Computed values

monoclinic Li5ZnCu in C2
functional: r2SCAN+D3(BJ)
density of electronic states g(E) within roughly 0.4 eV on either side of the Fermi level: 0.341 states/eV per atom

OsAl, (110) film, about 11 Å thick, with Fe for the outermost Os
functional: WC
magnetic moment: 0.46 μB/atom

BeZnGe2As4 in I-4
functional: WC
V/N: 21.1 Å³ per atom

monoclinic Al5P3As2 in C2, (100) surface plane, 13.2 Å film
functional: HISS
EA: 4.60 eV